HSE06 on r²SCAN+rVV10 geometries run on wz-GaN with a cation-site B concentration of 16.7%, (0001) film at -1% biaxial strain, one quasi-random Ga40B8N48 cell, uniform polarization reversal through the layered hexagonal structure (remark: not checked against measurements) finished: polarisation switching barrier = 419.8 meV per formula unit
GGA-PBEsol run on HfO2:Sr (Pca2₁, 3.12% cation-site substitution, 1.56% of O sites vacant for charge balance), stress-free, one quasi-random Hf31SrO63 cell, uniform polarization reversal with oxygen crossing the cation planes, through Pbcm (remark: not checked against measurements) finished: polarisation switching barrier = 163.8 meV per formula unit, energy of the polarization-reversed state with respect to the starting state, for a fixed dopant arrangement = -0.1 meV per formula unit, half of the polarisation reversal 2P_s along the c-axis = 65.7 μC/cm²
GGA-PBEsol run on Lu/Ta co-substituted Pca2₁ ZrO2 (Lu on 3.12% of cation sites, Ta on 3.12% of cation sites), stress-free, one quasi-random Zr30LuTaO64 cell, uniform polarization reversal through the tetragonal structure (remark: not checked against measurements) finished: polarisation switching barrier = 40.6 meV per formula unit, energy of the polarization-reversed state with respect to the starting state, for a fixed dopant arrangement = -1.1 meV per formula unit, half of the polarisation reversal 2P_s along the c-axis = 54.3 μC/cm²
r²SCAN run on wurtzite GaN with Sc on 41.7% of the cation sites, with the dopants filling adjacent basal planes in turn, stress-free, Ga28Sc20N48 cell, uniform polarization reversal through the layered hexagonal structure (remark: not checked against measurements) finished: polarisation switching barrier = 164.1 meV per formula unit, energy of the polarization-reversed state with respect to the starting state, for a fixed dopant arrangement = -2.7 meV per formula unit
GGA-PBEsol run on HfO2:Pb (Pca2₁, 3.12% cation-site substitution, 1.56% of O sites vacant for charge balance), stress-free, one quasi-random Hf31PbO63 cell, uniform polarization reversal with oxygen crossing the cation planes, through Pbcm (remark: not checked against measurements) finished: polarisation switching barrier = 156.7 meV per formula unit, energy of the polarization-reversed state with respect to the starting state, for a fixed dopant arrangement = 0.0 meV per formula unit, half of the polarisation reversal 2P_s along the c-axis = 66.1 μC/cm²
GGA-PBEsol run on wz-GaN with a cation-site Sc concentration of 50%, (0001) film at -3% biaxial strain, one quasi-random Ga24Sc24N48 cell, lowest unconstrained path found for polarization reversal in 48 formula units (remark: not checked against measurements) finished: polarisation switching barrier = 75.5 meV per formula unit
r²SCAN+rVV10 run on wz-GaN with a cation-site Lu concentration of 16.7%, (0001) film at -3% biaxial strain, one quasi-random Ga40Lu8N48 cell, uniform polarization reversal through the layered hexagonal structure (remark: not checked against measurements) finished: polarisation switching barrier = 578.9 meV per formula unit, energy of the polarization-reversed state with respect to the starting state, for a fixed dopant arrangement = 2.6 meV per formula unit, half of the polarisation reversal 2P_s along the c-axis = 136.9 μC/cm²
GGA-PBEsol run on wz-ZnO with a cation-site Mg concentration of 33.3%, (0001) film at +1% biaxial strain, one quasi-random Zn32Mg16O48 cell, uniform polarization reversal through the layered hexagonal structure (remark: not checked against measurements) finished: polarisation switching barrier = 148.7 meV per formula unit, energy of the polarization-reversed state with respect to the starting state, for a fixed dopant arrangement = -0.1 meV per formula unit
LDA run on Hf0.5Zr0.5O2:Y (Pca2₁, 6.25% cation-site substitution, 1.56% of O sites vacant for charge balance), stress-free, one quasi-random Hf15Zr15Y2O63 cell, uniform polarization reversal with oxygen crossing the cation planes, through Pbcm (remark: not checked against measurements) finished: polarisation switching barrier = 146.3 meV per formula unit, energy of the polarization-reversed state with respect to the starting state, for a fixed dopant arrangement = 3.1 meV per formula unit, half of the polarisation reversal 2P_s along the c-axis = 66.4 μC/cm²
RPA@r²SCAN on r²SCAN+rVV10 geometries run on polar orthorhombic (Pca21) HfO2, (001) film at +2% biaxial strain, uniform polarization reversal through the tetragonal structure (remark: not checked against measurements; the tetragonal structure is no minimum here, so the path may pass by others) finished: polarisation switching barrier = 90.3 meV per formula unit
r²SCAN run on Zn-Ti co-doped wurtzite GaN with 16.7% Zn and 16.7% Ti on the cation sites, stress-free, one quasi-random Ga32Zn8Ti8N48 cell, uniform polarization reversal through the layered hexagonal structure (remark: not checked against measurements) finished: polarisation switching barrier = 314.6 meV per formula unit, energy of the polarization-reversed state with respect to the starting state, for a fixed dopant arrangement = -0.2 meV per formula unit, half of the polarisation reversal 2P_s along the c-axis = 129.6 μC/cm²
LDA run on wurtzite GaN with Zn on 4.17% of the cation sites and O on 4.17% of the anion sites, stress-free, one quasi-random Ga46Zn2N46O2 cell, lowest unconstrained path found for polarization reversal in 48 formula units (remark: not checked against measurements) finished: polarisation switching barrier = 118.1 meV per formula unit
r²SCAN+rVV10 run on Ce-alloyed polar Pca2₁ ZrO2 with Ce on 6.25% of cation sites, (001) film at -1% biaxial strain, one quasi-random Zr30Ce2O64 cell, uniform polarization reversal with the polar and spacer layers swapping roles (remark: not checked against measurements) finished: polarisation switching barrier = 33.5 meV per formula unit, energy of the polarization-reversed state with respect to the starting state, for a fixed dopant arrangement = 0.0 meV per formula unit, half of the polarisation reversal 2P_s along the c-axis = 54.1 μC/cm²
LDA run on Ge-alloyed polar Pca2₁ ZrO2 with Ge on 6.25% of cation sites, (001) film at +2% biaxial strain, one quasi-random Zr30Ge2O64 cell, uniform polarization reversal with oxygen crossing the cation planes, through Pbcm (remark: not checked against measurements) finished: polarisation switching barrier = 157.5 meV per formula unit, energy of the polarization-reversed state with respect to the starting state, for a fixed dopant arrangement = 0.3 meV per formula unit, half of the polarisation reversal 2P_s along the c-axis = 77.8 μC/cm²
HSE06 on r²SCAN+rVV10 geometries run on wz-GaN with a cation-site Y concentration of 16.7%, stress-free, one quasi-random Ga40Y8N48 cell, lowest unconstrained path found for polarization reversal in 48 formula units (remark: not checked against measurements) finished: polarisation switching barrier = 83.2 meV per formula unit
GGA-PBEsol run on HfO2:Mg (Pca2₁, 3.12% cation-site substitution, 1.56% of O sites vacant for charge balance), (111) film at 0% biaxial strain, one quasi-random Hf31MgO63 cell, lowest unconstrained path found for polarization reversal in 32 formula units (remark: not checked against measurements) finished: polarisation switching barrier = 38.0 meV per formula unit
r²SCAN+rVV10 run on wz-Al0.75Sc0.25N with a cation-site La concentration of 16.7%, (0001) film at +1% biaxial strain, one quasi-random Al28Sc12La8N48 cell, lowest unconstrained path found for polarization reversal in 48 formula units (remark: not checked against measurements) finished: polarisation switching barrier = 26.9 meV per formula unit
LDA run on polar orthorhombic (Pca21) ZrO2 with Al on 12.5% of the cation sites and Nb on 12.5% of the cation sites, stress-free, one quasi-random Zr24Al4Nb4O64 cell, lowest unconstrained path found for polarization reversal in 32 formula units (remark: not checked against measurements) finished: polarisation switching barrier = 8.1 meV per formula unit
r²SCAN+rVV10 run on HfO2:Er (Pca2₁, 6.25% cation-site substitution, 1.56% of O sites vacant for charge balance), stress-free, one quasi-random Hf30Er2O63 cell, uniform polarization reversal through the tetragonal structure (remark: not checked against measurements; the tetragonal structure is distorted) finished: polarisation switching barrier = 66.6 meV per formula unit, energy of the polarization-reversed state with respect to the starting state, for a fixed dopant arrangement = 15.8 meV per formula unit, half of the polarisation reversal 2P_s along the c-axis = 49.5 μC/cm²
GGA-PBEsol run on Pca2_1 HfO2:Si with 6.25% Si on the cation sublattice and 1.56% uncompensated O vacancies on the O sublattice, stress-free, one quasi-random Hf30Si2O63 cell, uniform polarization reversal with oxygen crossing the cation planes, through Pbcm (remark: not checked against measurements) finished: polarisation switching barrier = 189.6 meV per formula unit, energy of the polarization-reversed state with respect to the starting state, for a fixed dopant arrangement = 12.7 meV per formula unit, half of the polarisation reversal 2P_s along the c-axis = 78.8 μC/cm²
LDA run on polar orthorhombic (Pca21) HfO2 with V on 6.25% of the cation sites and N on 3.12% of the anion sites, stress-free, one quasi-random Hf30V2O62N2 cell, uniform polarization reversal with oxygen crossing the cation planes, through Pbcm (remark: not checked against measurements) finished: polarisation switching barrier = 141.1 meV per formula unit, energy of the polarization-reversed state with respect to the starting state, for a fixed dopant arrangement = 0.2 meV per formula unit, half of the polarisation reversal 2P_s along the c-axis = 67.9 μC/cm²
LDA run on Pca2_1 ZrO2:Sn with 3.12% Sn on the cation sublattice and 1.56% uncompensated O vacancies on the O sublattice, stress-free, one quasi-random Zr31SnO63 cell, uniform polarization reversal through the tetragonal structure (remark: not checked against measurements) finished: polarisation switching barrier = 38.2 meV per formula unit, energy of the polarization-reversed state with respect to the starting state, for a fixed dopant arrangement = 27.7 meV per formula unit, half of the polarisation reversal 2P_s along the c-axis = 51.5 μC/cm²
LDA run on ZrO2:Cr (Pca2₁, 6.25% cation-site substitution, 1.56% of O sites vacant for charge balance), stress-free, one quasi-random Zr30Cr2O63 cell, lowest unconstrained path found for polarization reversal in 32 formula units (remark: not checked against measurements; the saddle is unconfirmed) finished: polarisation switching barrier = 24.5 meV per formula unit
GGA-PBEsol run on polar orthorhombic (Pca21) Hf0.5Zr0.5O2 with Mg on 3.12% of the cation sites and compensating vacancies on 1.56% of the O sites, (001) film at 0% biaxial strain, one quasi-random Zr16Hf15MgO63 cell, lowest unconstrained path found for polarization reversal in 32 formula units (remark: not checked against measurements; the path passes a structure below both polar states) finished: polarisation switching barrier = 29.8 meV per formula unit
r²SCAN run on polar orthorhombic (Pca21) ZrO2 with Al on 3.12% of the cation sites and F on 1.56% of the anion sites, stress-free, one quasi-random Zr31AlO63F cell, uniform polarization reversal through the tetragonal structure (remark: not checked against measurements) finished: polarisation switching barrier = 36.4 meV per formula unit, energy of the polarization-reversed state with respect to the starting state, for a fixed dopant arrangement = 10.7 meV per formula unit, half of the polarisation reversal 2P_s along the c-axis = 46.9 μC/cm²
r²SCAN+rVV10 run on wz-Ga0.75Sc0.25N with a cation-site Y concentration of 4.17%, stress-free, one quasi-random Ga34Sc12Y2N48 cell, lowest unconstrained path found for polarization reversal in 48 formula units (remark: not checked against measurements) finished: polarisation switching barrier = 86.4 meV per formula unit
RPA@r²SCAN on r²SCAN+rVV10 geometries run on wurtzite GaN, (0001) film at 0% biaxial strain, uniform polarization reversal through the layered hexagonal structure (remark: not checked against measurements) finished: polarisation switching barrier = 597.7 meV per formula unit
GGA-PBEsol run on Ti-alloyed polar Pca2₁ ZrO2 with Ti on 6.25% of cation sites, (111) film at -2% biaxial strain, one quasi-random Zr30Ti2O64 cell, uniform polarization reversal with oxygen crossing the cation planes, through Pbcm (remark: not checked against measurements) finished: polarisation switching barrier = 103.9 meV per formula unit, energy of the polarization-reversed state with respect to the starting state, for a fixed dopant arrangement = -3.5 meV per formula unit, half of the polarisation reversal 2P_s along the c-axis = 65.0 μC/cm²
r²SCAN run on wz-Al0.67Sc0.33N with a cation-site B concentration of 12.5%, stress-free, one quasi-random Al26Sc16B6N48 cell, uniform polarization reversal through the layered hexagonal structure (remark: not checked against measurements) finished: polarisation switching barrier = 173.6 meV per formula unit, energy of the polarization-reversed state with respect to the starting state, for a fixed dopant arrangement = 58.4 meV per formula unit
LDA run on ZrO2:Mg (Pca2₁, 3.12% cation-site substitution, 1.56% of O sites vacant for charge balance), (111) film at 0% biaxial strain, one quasi-random Zr31MgO63 cell, uniform polarization reversal with the polar and spacer layers swapping roles (remark: not checked against measurements) finished: polarisation switching barrier = 41.0 meV per formula unit, energy of the polarization-reversed state with respect to the starting state, for a fixed dopant arrangement = 21.6 meV per formula unit, half of the polarisation reversal 2P_s along the c-axis = 52.1 μC/cm²
HSE06 on r²SCAN+rVV10 geometries run on La/Mo co-substituted Pca2₁ HfO2 (La on 12.5% of cation sites, Mo on 6.25% of cation sites), stress-free, one quasi-random Hf26La4Mo2O64 cell, lowest unconstrained path found for polarization reversal in 32 formula units (remark: not checked against measurements; the path passes a structure below both polar states) finished: polarisation switching barrier = 14.1 meV per formula unit
r²SCAN+rVV10 run on ZrO2:Sr (Pca2₁, 3.12% cation-site substitution, 1.56% of O sites vacant for charge balance), (001) film at 0% biaxial strain, one quasi-random Zr31SrO63 cell, uniform polarization reversal with oxygen crossing the cation planes, through Pbcm (remark: not checked against measurements) finished: polarisation switching barrier = 130.6 meV per formula unit, energy of the polarization-reversed state with respect to the starting state, for a fixed dopant arrangement = -0.1 meV per formula unit, half of the polarisation reversal 2P_s along the c-axis = 64.5 μC/cm²